Calculated properties

transition-state theory on HSE06-D3(BJ)//r2SCAN+rVV10 with a ωB97M-V cluster correction run on α-cristobalite SiO2(101) with 4.9 single silanols per nm², reaction O-WF3(OH)2* + H2O → O-WF2(OH)3* + HF (co-reactant's ligand exchange; following O-H* + WF6 → O-WF5* + HF and then O-WF5* + H2O → O-WF4(OH)* + HF and then O-WF4(OH)* + H2O → O-WF3(OH)2* + HF; the grafted W is bonded to one O of the surface), 1.63 nm² cell (remark: r2SCAN+rVV10 missed its lab check on barriers; a higher saddle may lie on the way; the products lie above the transition state) finished: log10 reaction rate (s⁻¹ per free site, from the gas, 1 Torr, 100 °C) = -4.4, log10 reaction rate (s⁻¹ per free site, from the gas, 1 Torr, 200 °C) = -3.1, log10 reaction rate (s⁻¹ per free site, from the gas, 1 Torr, 300 °C) = -2.4, log10 reaction rate (s⁻¹ per free site, from the gas, 1 Torr, 400 °C) = -1.8, common logarithm of the rate coefficient in s⁻¹ for reaction from the adsorbed state at T = 100 °C = -3.7, common logarithm of the rate coefficient in s⁻¹ for reaction from the adsorbed state at T = 200 °C = -0.4
transition-state theory on HSE06-D3(BJ)//r2SCAN+rVV10 run on β-Si₃N₄(0001) (NH₂: 6.0/nm², NH: 6.0/nm²), reaction Ta-N-H* + AlMe3 → Ta-N-AlMe2* + CH4 (next cycle's ligand exchange; following N-H* + TaCl5 → N-TaCl4* + HCl and then N-TaCl4* + NH3 → N-TaCl3(NH2)* + HCl and then N-TaCl3(NH2)* + NH3 → N-TaCl2(NH2)2* + HCl and then N-TaCl2(NH2)2* + NH3 → N-TaCl(NH2)3* + HCl and then N-TaCl(NH2)3* + NH3 → N-Ta(NH2)4* + HCl; the grafted Ta is bonded to one NH of the surface), 1.50 nm² supercell (remark: r2SCAN+rVV10 missed its lab check on barriers) finished: log10 reaction rate (s⁻¹ per free site, from the gas, 1 Torr, 400 °C) = 2.1
transition-state theory on RPBE//r2SCAN+rVV10 run on H-terminated diamond(100)-(2×1) with one H per dimer atom, etch step H2O2(g) → H2O (near the surface, with no covalent bond to it) + O (on a further C and a further H), with the surface's C-H parted (the first reaction of H2O2 near the C-C dimer bond of (*C)2(*CH)CH), 1.01 nm² surface cell (remark: r2SCAN+rVV10 missed its lab check on barriers; another bond may react more easily) finished: log10 of the rate per empty site in s⁻¹ for gas-phase reactant at 1 Torr crossing the barrier at 25 °C = -18.7, log10 of the rate per empty site in s⁻¹ for gas-phase reactant at 1 Torr crossing the barrier at 250 °C = -9.2, log10 of the rate per empty site in s⁻¹ for gas-phase reactant at 1 Torr crossing the barrier at 600 °C = -3.9
transition-state theory on HSE06-D3(BJ)//r2SCAN+rVV10 with a ωB97M-V cluster correction run on Si₀.₅Ge₀.₅(100) surface with OH on the Si atom and H on the Ge atom of every dimer, on alternating sides of the dimer row, etch step (*Ge)2(*GeH)Si(OH) + HF(g) → (*Ge)2SiF(OH) + *GeH2 (HF breaking the Si-Ge dimer bond), Si site, starting coordination 1 O (1.66 Å) + 3 Ge (2.39, 2.39, 2.46 Å), rupture of the 2.46 Å bond, lateral cell area 1.22 nm² (remark: r2SCAN+rVV10 missed its lab check on barriers; one random arrangement of the alloy) finished: log10 reaction rate (s⁻¹ per free site, from gas, 1 Torr, 25 °C) = -15.7, log10 reaction rate (s⁻¹ per free site, from gas, 1 Torr, 250 °C) = -7.7, log10 reaction rate (s⁻¹ per free site, from gas, 1 Torr, 600 °C) = -3.4, common logarithm of the rate coefficient in s⁻¹ for crossing the barrier from the adsorbed state at 25 °C = -14.5, common logarithm of the rate coefficient in s⁻¹ for crossing the barrier from the adsorbed state at 250 °C = -2.5, common logarithm of the rate coefficient in s⁻¹ for crossing the barrier from the adsorbed state at 600 °C = 3.9